First-principles data

LDA predicts that Al4Y4Ge3Si in Amm2, #38 ((001) plane strained biaxially by +1%) has an electronic DOS in a window of about ±0.4 eV centered on the Fermi energy of 0.299 states/eV per atom, an E(ε) − E(0) of 2.268 meV atom⁻¹ and a mean in-plane normal stress in the tension-positive convention of 1.850 GPa. PBEsol gives CuCa2 in Pnma, #62 an electronic DOS in a window of about ±0.4 eV centered on the Fermi energy of 0.768 states/eV per atom. r2SCAN gives Pt4TiZr3Si4 in Pm, #6 ((001) plane strained biaxially by -1%) (remark: doubtful: the average over energy may be far from the value at the Fermi level itself, and can even change the other way) an electronic DOS in a window of about ±0.4 eV centered on the Fermi energy of 0.278 states/eV per atom. r2SCAN gives Ta5Pt3Si8 in Pm (+2.25% biaxial strain in the (001) plane, other dimensions held) an electronic DOS in a window of about ±0.4 eV centered on the Fermi energy of 0.405 states/eV per atom, an E(ε) − E(0) of 17.28 meV atom⁻¹ and a mean in-plane normal stress in the tension-positive convention of 7.449 GPa. PW91 predicts that Cu2GeSe3 in Cm has an electronic DOS in a window of about ±0.4 eV centered on the Fermi energy of 0.404 states/eV per atom. PBEsol gives Mo6Al7 in R-3m an electronic DOS in a window of about ±0.4 eV centered on the Fermi energy of 0.563 states/eV per atom. TPSS predicts that Nb5ZrN6 in Cmmm, #65 (at 3 gigapascals) has an electronic DOS in a window of about ±0.4 eV centered on the Fermi energy of 0.436 states/eV per atom. PBE+D3(BJ) gives ReMoNb2S8 in Pmm2, #25 an electronic DOS in a window of about ±0.4 eV centered on the Fermi energy of 0.246 states/eV per atom.